Calculated properties

PH$_{3}$* → PH$_{2}$* + H* step on the Ni-terminated δ-Ni$_{2}$Si(100) slab (axes b < a < c)
functional: rev-vdW-DF2
breaking P-H bond distance at the TS: 2.25 Å
modulus of the imaginary harmonic frequency of the transition structure on a rigid slab: 262 cm⁻¹
net atomic Bader charges summed over the adsorbate in the transition state: -0.05 e
ZPE(TS) − ZPE(reactant state): -0.09 eV

PH* → H* + P* on Mo(110)
functional: rev-vdW-DF2
breaking P-H bond distance at the TS: 1.78 Å
modulus of the imaginary harmonic frequency of the transition structure on a rigid slab: 220 cm⁻¹
net atomic Bader charges summed over the adsorbate in the transition state: -0.74 e
ZPE(TS) − ZPE(reactant state): -0.08 eV